Relaxed structures from a DFT study of TiAl (P4/mmm); L10 structure, in shear on (111) along [11-2]

They can include metastable forms, forms that only their symmetry keeps from distorting, and reference structures, such as a clean host or a free molecule. Many lattices were held, and may come from another functional.

The crystal (TiAl), relaxed in r2SCAN with its shear strain held at 1.4% and its other strains free:
{"group": "P2/m", "cell": {"a": 2.829, "b": 2.814, "c": 4.031, "beta": 90.12}, "sites": [["Al", "1h", 0.5, 0.5, 0.5], ["Ti", "1a", 0, 0, 0]]}

The crystal (TiAl), relaxed in r2SCAN with its shear strain held at 3.5% and its other strains free:
{"group": "P2/m", "cell": {"a": 2.856, "b": 2.82, "c": 3.984, "beta": 90.27}, "sites": [["Al", "1h", 0.5, 0.5, 0.5], ["Ti", "1a", 0, 0, 0]]}

The crystal (TiAl), relaxed in r2SCAN with its shear strain held at 7% and its other strains free:
{"group": "P2/m", "cell": {"a": 2.901, "b": 2.832, "c": 3.903, "beta": 90.41}, "sites": [["Al", "1h", 0.5, 0.5, 0.5], ["Ti", "1a", 0, 0, 0]]}

The crystal (TiAl), relaxed in r2SCAN with its shear strain held at 10.5% and its other strains free:
{"group": "P2/m", "cell": {"a": 2.948, "b": 2.845, "c": 3.823, "beta": 90.48}, "sites": [["Al", "1h", 0.5, 0.5, 0.5], ["Ti", "1a", 0, 0, 0]]}

The crystal (TiAl), relaxed in r2SCAN with its shear strain held at 14% and its other strains free:
{"group": "P2/m", "cell": {"a": 2.997, "b": 2.854, "c": 3.747, "beta": 90.5}, "sites": [["Al", "1h", 0.5, 0.5, 0.5], ["Ti", "1a", 0, 0, 0]]}

The crystal (TiAl), relaxed in r2SCAN with its shear strain held at 17.5% and its other strains free:
{"group": "P2/m", "cell": {"a": 3.048, "b": 2.862, "c": 3.675, "beta": 90.47}, "sites": [["Al", "1h", 0.5, 0.5, 0.5], ["Ti", "1a", 0, 0, 0]]}

The crystal (TiAl), relaxed in r2SCAN with its shear strain held at 24.5% and its other strains free:
{"group": "P2/m", "cell": {"a": 3.147, "b": 2.887, "c": 3.53, "beta": 90.29}, "sites": [["Al", "1h", 0.5, 0.5, 0.5], ["Ti", "1a", 0, 0, 0]]}

The crystal (TiAl), relaxed in r2SCAN with its shear strain held at 22.75% and its other strains free:
{"group": "P2/m", "cell": {"a": 3.124, "b": 2.877, "c": 3.568, "beta": 90.35}, "sites": [["Al", "1h", 0.5, 0.5, 0.5], ["Ti", "1a", 0, 0, 0]]}

The crystal (TiAl), relaxed in r2SCAN with its shear strain held at 21% and its other strains free:
{"group": "P2/m", "cell": {"a": 3.099, "b": 2.872, "c": 3.604, "beta": 90.41}, "sites": [["Al", "1h", 0.5, 0.5, 0.5], ["Ti", "1a", 0, 0, 0]]}

The crystal (TiAl), relaxed in PBEsol with its shear strain held at 1.4% and its other strains free:
{"group": "P2/m", "cell": {"a": 2.814, "b": 2.8, "c": 4.008, "beta": 90.11}, "sites": [["Al", "1h", 0.5, 0.5, 0.5], ["Ti", "1a", 0, 0, 0]]}

The crystal (TiAl), relaxed in PBEsol with its shear strain held at 3.5% and its other strains free:
{"group": "P2/m", "cell": {"a": 2.841, "b": 2.808, "c": 3.96, "beta": 90.24}, "sites": [["Al", "1h", 0.5, 0.5, 0.5], ["Ti", "1a", 0, 0, 0]]}

The crystal (TiAl), relaxed in PBEsol with its shear strain held at 7% and its other strains free:
{"group": "P2/m", "cell": {"a": 2.885, "b": 2.822, "c": 3.878, "beta": 90.37}, "sites": [["Al", "1h", 0.5, 0.5, 0.5], ["Ti", "1a", 0, 0, 0]]}

The crystal (TiAl), relaxed in PBEsol with its shear strain held at 10.5% and its other strains free:
{"group": "P2/m", "cell": {"a": 2.932, "b": 2.833, "c": 3.8, "beta": 90.45}, "sites": [["Al", "1h", 0.5, 0.5, 0.5], ["Ti", "1a", 0, 0, 0]]}

The crystal (TiAl), relaxed in PBEsol with its shear strain held at 14% and its other strains free:
{"group": "P2/m", "cell": {"a": 2.981, "b": 2.841, "c": 3.726, "beta": 90.48}, "sites": [["Al", "1h", 0.5, 0.5, 0.5], ["Ti", "1a", 0, 0, 0]]}

The crystal (TiAl), relaxed in PBEsol with its shear strain held at 17.5% and its other strains free:
{"group": "P2/m", "cell": {"a": 3.033, "b": 2.848, "c": 3.656, "beta": 90.46}, "sites": [["Al", "1h", 0.5, 0.5, 0.5], ["Ti", "1a", 0, 0, 0]]}

The crystal (TiAl), relaxed in PBEsol with its shear strain held at 24.5% and its other strains free:
{"group": "P2/m", "cell": {"a": 3.138, "b": 2.862, "c": 3.52, "beta": 90.31}, "sites": [["Al", "1h", 0.5, 0.5, 0.5], ["Ti", "1a", 0, 0, 0]]}

The crystal (TiAl), relaxed in PBEsol with its shear strain held at 21% and its other strains free:
{"group": "P2/m", "cell": {"a": 3.085, "b": 2.854, "c": 3.588, "beta": 90.4}, "sites": [["Al", "1h", 0.5, 0.5, 0.5], ["Ti", "1a", 0, 0, 0]]}

The crystal (TiAl), relaxed in RPBE with its shear strain held at 1.4% and its other strains free:
{"group": "P2/m", "cell": {"a": 2.864, "b": 2.848, "c": 4.073, "beta": 90.12}, "sites": [["Al", "1h", 0.5, 0.5, 0.5], ["Ti", "1a", 0, 0, 0]]}

The crystal (TiAl), relaxed in RPBE with its shear strain held at 3.5% and its other strains free:
{"group": "P2/m", "cell": {"a": 2.891, "b": 2.854, "c": 4.025, "beta": 90.28}, "sites": [["Al", "1h", 0.5, 0.5, 0.5], ["Ti", "1a", 0, 0, 0]]}

The crystal (TiAl), relaxed in RPBE with its shear strain held at 7% and its other strains free:
{"group": "P2/m", "cell": {"a": 2.937, "b": 2.866, "c": 3.944, "beta": 90.42}, "sites": [["Al", "1h", 0.5, 0.5, 0.5], ["Ti", "1a", 0, 0, 0]]}

The crystal (TiAl), relaxed in RPBE with its shear strain held at 10.5% and its other strains free:
{"group": "P2/m", "cell": {"a": 2.985, "b": 2.877, "c": 3.865, "beta": 90.49}, "sites": [["Al", "1h", 0.5, 0.5, 0.5], ["Ti", "1a", 0, 0, 0]]}

The crystal (TiAl), relaxed in RPBE with its shear strain held at 14% and its other strains free:
{"group": "P2/m", "cell": {"a": 3.036, "b": 2.886, "c": 3.791, "beta": 90.51}, "sites": [["Al", "1h", 0.5, 0.5, 0.5], ["Ti", "1a", 0, 0, 0]]}

The crystal (TiAl), relaxed in RPBE with its shear strain held at 17.5% and its other strains free:
{"group": "P2/m", "cell": {"a": 3.089, "b": 2.891, "c": 3.72, "beta": 90.5}, "sites": [["Al", "1h", 0.5, 0.5, 0.5], ["Ti", "1a", 0, 0, 0]]}

The crystal (TiAl), relaxed in RPBE with its shear strain held at 24.5% and its other strains free:
{"group": "P2/m", "cell": {"a": 3.197, "b": 2.905, "c": 3.583, "beta": 90.32}, "sites": [["Al", "1h", 0.5, 0.5, 0.5], ["Ti", "1a", 0, 0, 0]]}

The crystal (TiAl), relaxed in RPBE with its shear strain held at 22.75% and its other strains free:
{"group": "P2/m", "cell": {"a": 3.17, "b": 2.9, "c": 3.618, "beta": 90.38}, "sites": [["Al", "1h", 0.5, 0.5, 0.5], ["Ti", "1a", 0, 0, 0]]}

The crystal (TiAl), relaxed in RPBE with its shear strain held at 21% and its other strains free:
{"group": "P2/m", "cell": {"a": 3.143, "b": 2.897, "c": 3.651, "beta": 90.43}, "sites": [["Al", "1h", 0.5, 0.5, 0.5], ["Ti", "1a", 0, 0, 0]]}
